Calculated properties

Compound, Symmetry, Functional, Result, measured
hexagonal gadolinia, P-3m1, SevenNet-l3i5 (machine-learned potential), ΔE_f -3.44 eV/atom, "Gd2O3 (cubic, Ia-3): formation enthalpy -1826.9 kJ/mol (298 K)"
PtAgCu6, P4/mmm, DFT-PBEsol, bulk modulus B_0 173 GPa, -